First-principles data

formula; space group; system; functional; remark; result
alpha-Al2O3; R-3c; C on Al's site next to a vacancy of O, net spin 0 μB at charge +1 and 1 μB at charge 0, in a metastable form at charge +1; r²SCAN; "it has rearranged away from the named sites; one charge is never the lowest (negative U); such values missed their lab check"; "reorganisation energy λ for q = +1, starting at the q = 0 equilibrium geometry 1.64 eV; Huang–Rhys factor on the q = +1 potential energy surface, starting from the q = 0 structure 22; effective mode energy in charge state +1, one-dimensional +1/0 configuration coordinate 69 meV; reorganisation energy λ for q = 0, starting at the q = +1 equilibrium geometry 1.73 eV; Huang–Rhys factor on the q = 0 potential energy surface, starting from the q = +1 structure 24; effective mode energy in charge state 0, one-dimensional +1/0 configuration coordinate 64 meV"
C-type Y2O3; -; Sb-on-Y substitution (Sb_Y), 6-fold O-coordinated Y site, mean distance 2.28 Å, total magnetic moment 0 μB for q = 0 and 1 μB for q = -1, metastable configuration for q = -1; r²SCAN; "one charge is never the lowest (negative U); such values missed their lab check"; "reorganisation energy λ for q = 0, starting at the q = -1 equilibrium geometry 1.72 eV; Huang–Rhys factor on the q = 0 potential energy surface, starting from the q = -1 structure 77; effective mode energy in charge state 0, one-dimensional 0/-1 configuration coordinate 20 meV; effective mode energy in charge state -1, one-dimensional 0/-1 configuration coordinate 19 meV"
hexagonal GaN; -; Li-Zn pair (Li_Ga–Zn_Ga), μ_tot(q = +1) = 2 μB, μ_tot(q = 0) = 1 μB; HSE; "from an extrapolated curve; such values missed their lab check"; "reorganisation energy λ for q = +1, starting at the q = 0 equilibrium geometry 0.89 eV; Huang–Rhys factor on the q = +1 potential energy surface, starting from the q = 0 structure 21"
rutile TiO2; P42/mnm; Mn-on-Ti substitution (Mn_Ti), μ_tot(q = 0) = 3 μB, μ_tot(q = -1) = 4 μB; HSE; "depends on the cell's size; such values missed their lab check"; "reorganisation energy λ for q = 0, starting at the q = -1 equilibrium geometry 1.11 eV; Huang–Rhys factor on the q = 0 potential energy surface, starting from the q = -1 structure 31; effective mode energy in charge state 0, one-dimensional 0/-1 configuration coordinate 31 meV; reorganisation energy λ for q = -1, starting at the q = 0 equilibrium geometry 1.13 eV; Huang–Rhys factor on the q = -1 potential energy surface, starting from the q = 0 structure 30; effective mode energy in charge state -1, one-dimensional 0/-1 configuration coordinate 32 meV"
monoclinic HfO2; P21/c; In on Hf's site next to interstitial H, net spin 1 μB at charge +1 and 0 μB at charge 0; HSE; "from an extrapolated curve; such values missed their lab check"; "reorganisation energy λ for q = +1, starting at the q = 0 equilibrium geometry 1.17 eV; Huang–Rhys factor on the q = +1 potential energy surface, starting from the q = 0 structure 35"
sinoite (Si2N2O); -; C-on-N substitution (C_N), μ_tot(q = +1) = 0 μB, μ_tot(q = 0) = 1 μB; DD-r2SCAN; such values missed their lab check; "reorganisation energy λ for q = +1, starting at the q = 0 equilibrium geometry 0.81 eV; Huang–Rhys factor on the q = +1 potential energy surface, starting from the q = 0 structure 12; effective mode energy in charge state +1, one-dimensional +1/0 configuration coordinate 57 meV; reorganisation energy λ for q = 0, starting at the q = +1 equilibrium geometry 0.90 eV; Huang–Rhys factor on the q = 0 potential energy surface, starting from the q = +1 structure 12; effective mode energy in charge state 0, one-dimensional +1/0 configuration coordinate 62 meV"
zinc-blende BP; -; Cl-on-P substitution (Cl_P); r2SCAN with HSE06 band edges; unreliable, as a larger cell changes the relaxation energy greatly; structural relaxation energy after a defect of charge +2 captures an electron 0.23 eV
monoclinic ZrO2; -; Ba-on-Zr substitution (Ba_Zr), μ_tot(q = -1) = 1 μB, μ_tot(q = -2) = 0 μB; r²SCAN; "one charge is never the lowest (negative U); such values missed their lab check"; "reorganisation energy λ for q = -1, starting at the q = -2 equilibrium geometry 0.79 eV; Huang–Rhys factor on the q = -1 potential energy surface, starting from the q = -2 structure 25; effective mode energy in charge state -1, one-dimensional -1/-2 configuration coordinate 24 meV; reorganisation energy λ for q = -2, starting at the q = -1 equilibrium geometry 1.39 eV; Huang–Rhys factor on the q = -2 potential energy surface, starting from the q = -1 structure 44; effective mode energy in charge state -2, one-dimensional -1/-2 configuration coordinate 27 meV"
zinc-blende Ge0.5Si0.5; -; Ta-on-Ge substitution (Ta_Ge); DD-RSH-CAM; unreliable, as a larger cell changes the relaxation energy greatly; structural relaxation energy after a defect of charge 0 captures an electron 0.10 eV
ordered Hf0.5Zr0.5O2; Pc; Ta-H pair (Ta_Hf–H_i), net spin moment: 1 μB for charge +1, 0 μB for charge 0, metastable defect configuration for charge +1; r²SCAN; "one charge is never the lowest (negative U); from an extrapolated curve; such values missed their lab check"; reorganisation energy λ for q = 0, starting at the q = +1 equilibrium geometry 2.84 eV
hexagonal La2O3; P-3m1; N on O's site, net spin 0 μB at charge +5 and 1 μB at charge +4; r²SCAN; "an unsure charge correction; such values missed their lab check"; "reorganisation energy λ for q = +5, starting at the q = +4 equilibrium geometry 1.05 eV; Huang–Rhys factor on the q = +5 potential energy surface, starting from the q = +4 structure 33; effective mode energy in charge state +5, one-dimensional +5/+4 configuration coordinate 26 meV; reorganisation energy λ for q = +4, starting at the q = +5 equilibrium geometry 1.32 eV; Huang–Rhys factor on the q = +4 potential energy surface, starting from the q = +5 structure 43; effective mode energy in charge state +4, one-dimensional +5/+4 configuration coordinate 26 meV"
monoclinic Ga2O3; -; Rh-on-Ga substitution (Rh_Ga), Ga site type: 6 × O at mean 2.00 Å, spin polarization 2 μB at q = +2 and 1 μB at q = +1; HSE; such values missed their lab check; "reorganisation energy λ for q = +2, starting at the q = +1 equilibrium geometry 0.68 eV; Huang–Rhys factor on the q = +2 potential energy surface, starting from the q = +1 structure 14; effective mode energy in charge state +2, one-dimensional +2/+1 configuration coordinate 39 meV; reorganisation energy λ for q = +1, starting at the q = +2 equilibrium geometry 0.73 eV; Huang–Rhys factor on the q = +1 potential energy surface, starting from the q = +2 structure 14; effective mode energy in charge state +1, one-dimensional +2/+1 configuration coordinate 41 meV"
low quartz (SiO2); -; S-Li pair (S_O–Li_i), μ_tot(q = +1) = 0 μB, μ_tot(q = 0) = 1 μB; HSE; "a lower electronic state was found; one charge is never the lowest (negative U); the pair isn't bound at some charges; from an extrapolated curve; such values missed their lab check"; reorganisation energy λ for q = 0, starting at the q = +1 equilibrium geometry 3.11 eV
wurtzite ZnO; P63mc; F-vacancy pair (F_O–V_Zn), μ_tot(q = +1) = 2 μB, μ_tot(q = 0) = 1 μB; DD-r2SCAN; such values missed their lab check; "reorganisation energy λ for q = +1, starting at the q = 0 equilibrium geometry 0.76 eV; Huang–Rhys factor on the q = +1 potential energy surface, starting from the q = 0 structure 24; effective mode energy in charge state +1, one-dimensional +1/0 configuration coordinate 26 meV; reorganisation energy λ for q = 0, starting at the q = +1 equilibrium geometry 0.97 eV; Huang–Rhys factor on the q = 0 potential energy surface, starting from the q = +1 structure 28; effective mode energy in charge state 0, one-dimensional +1/0 configuration coordinate 31 meV"
C; Fd-3m; In substitutional (In_C), μ_tot(q = +1) = 2 μB, μ_tot(q = 0) = 1 μB; HISS; such values missed their lab check; "reorganisation energy λ for q = +1, starting at the q = 0 equilibrium geometry 0.20 eV; Huang–Rhys factor on the q = +1 potential energy surface, starting from the q = 0 structure 3.0; effective mode energy in charge state +1, one-dimensional +1/0 configuration coordinate 67 meV; reorganisation energy λ for q = 0, starting at the q = +1 equilibrium geometry 0.24 eV; Huang–Rhys factor on the q = 0 potential energy surface, starting from the q = +1 structure 3.1; effective mode energy in charge state 0, one-dimensional +1/0 configuration coordinate 78 meV"
ZrSiO4; I41/amd; vacancy of Zr, net spin 0 μB at charge 0 and 1 μB at charge -1, in a metastable form at charge -1; r²SCAN; "the spin is unsure; a lower electronic state was found; one charge is never the lowest (negative U); such values missed their lab check"; "reorganisation energy λ for q = 0, starting at the q = -1 equilibrium geometry 1.47 eV; Huang–Rhys factor on the q = 0 potential energy surface, starting from the q = -1 structure 24; effective mode energy in charge state 0, one-dimensional 0/-1 configuration coordinate 56 meV; reorganisation energy λ for q = -1, starting at the q = 0 equilibrium geometry 3.39 eV; Huang–Rhys factor on the q = -1 potential energy surface, starting from the q = 0 structure 90; effective mode energy in charge state -1, one-dimensional 0/-1 configuration coordinate 36 meV"